At the RPBE//r2SCAN+rVV10 level, the reaction Mg-O-H* + TiCl4 → Mg-O-TiCl3* + HCl (next cycle's ligand exchange; following O-H* + MgCp2 → O-Mg(C5H5)* + CpH and then O-Mg(C5H5)* + H2O → O-Mg(OH)* + CpH; the grafted Mg is bonded to two O and one OH of the surface) on α-cristobalite SiO2(101) slab with 4.9 single Si–OH groups per square nanometer of surface (1.63 nm² cell) (remark: not checked against measurements; the reference surface relaxed to a lower form; the starting fragment isn't quite the equation's) shows a reaction energy (from the separated reactants to the separated products) of -0.12 eV, a reaction energy (from the separated reactants to the separated products, at the best site found) of -0.22 eV, a reaction energy (from the separated reactants to the adsorbed products, before desorption) of -0.24 eV and a desorption energy of the gaseous product of 0.12 eV. According to rev-vdW-DF2, Al(CH3)F2 adsorbed on Al-terminated Ni2Al3(10-11) (remark: this method missed its lab check) has an adsorption energy (negative if bound) of -2.33 eV and a formation energy (against Al(s), CH4(g), HF(g) and H2(g)) of -4.38 eV.